Simulation summary

formula  space group  method  min. optical phonon freq. at Γ (imag. as negative) [cm⁻¹]
MgZnRh2N2  P4/mmm  SG4  21.30